First-principles data

transition-state theory on r2SCAN+rVV10 (no better than guessing on published processes) run on clean Mo(110) vs. amorphous SiO₂ with 4.1 OH/nm², initial uptake of MoCl5 after the inhibitor pyridine (100 Pa; a full layer wherever it stays), partial pressure of the precursor: 10 Pa (remark: this method missed its lab check on sticking probabilities; first steps on ideal surfaces, not a film's selectivity; one patch of a glass that a learned potential made; the slab has a lower form; this approach missed its lab check on selectivity; uptake on Mo(110) may be too high; uptake on SiO2 may be too low) finished: orders of magnitude by which uptake on Mo(110) is faster than on SiO₂ at 250 °C = 1.0, orders of magnitude by which uptake on Mo(110) is faster than on SiO₂ at 400 °C = 1.8